Simulation summary

We ran a mean-field microkinetic model on optB88-vdW//rev-vdW-DF2 (worse than guessing on published processes) on thermal ALD of Ru on Ru(10-11) from Ru(Me-amd)2(CO)2, then HCOOH (doses: 10 Pa for 2 s then 100 Pa for 10 s, with 5 s purges, Me-amd: N,N'-dimethylacetamidinate) (remark: this model missed its lab check; the precursor already loosens a ligand as it lands; the model has no sink for the precursor's carbon, so any that stays limits growth; no growth of Ru, with solid C favoured; that may be false, as this functional puts deposition too far uphill) and found that its net Ru growth per cycle (100 °C) is 0.00 atoms/nm² and its net Ru growth per cycle (200 °C) is 0.083 atoms/nm².